DFT results

formula  space group  method  remark  result
In1 Sc2 Te4  #63  r²SCAN+rVV10  -  net magnetization 0.00 μB/atom
Al1 In1 S4 Zn1  #11  r²SCAN+rVV10  -  average volume per atom 21.3 Å³/atom
Ga4 Hf5  #62  DFT-r2SCAN  the magnetic order is undecided  maximum on-site magnetic moment 0.13 μ_B; μ_0M_s 0.05 T; magnitude of the spin polarization at the Fermi level 9 %
orthorhombic LaYO3  Pnma  DFT-HSE06  -  calculated minimum direct energy gap 6.36 eV; calculated band gap with SOC 6.34 eV; crystallographic density D_x 6.04 g/cm^3; decomposition energy ΔE_d (compound minus competing phases) 31 meV/atom